We ran HSE06 on r²SCAN geometries on an O atom (bonded to 1 In and 2 Ga at 1.83 to 2.13 Å) in non-crystalline InGaZnO₄ formed by cooling at 3 kelvin per picosecond (quenched sample no. 1, free of defects) (remark: such values missed their lab check; a learned potential made the glass) and found that its ¹⁷O quadrupole coupling constant (C_Q) is 6.31 MHz.